r2SCAN+U run on GdCrTeO6 (P-31c) finished: ΔG_OH* = 0.66 eV, OER overpotential = 0.98 V, Gibbs free energy change for converting adsorbed OH to adsorbed O = 0.94 eV, absolute difference between 1.6 eV and the free energy change of the OH-to-O step = 0.66 eV
r2SCAN+U run on MgZnNiMnTi₄O₁₂ (P1) finished: ΔG_OH* = 0.82 eV, OER overpotential = 0.46 V, Gibbs free energy change for converting adsorbed OH to adsorbed O = 1.69 eV, absolute difference between 1.6 eV and the free energy change of the OH-to-O step = 0.09 eV